Within r2SCAN+rVV10, a loss peak (mostly the bend of OH bonded to Si) in the infrared difference spectrum (after less before, reacting groups only, field normal to the surface, 20 cm-1 line width) of the step O-H* + SiMe3(OEt) → O-SiMe2(OEt)* + CH4 on amorphous SiO₂ slab bearing 4.1 OH per square nanometer of surface (cell area 1.5 nm²) (remark: such values missed their lab check in r2SCAN+rVV10; one small patch, and a learned potential made the glass; the product may have lower forms) is found to have a harmonic wavenumber of 1145 cm-1.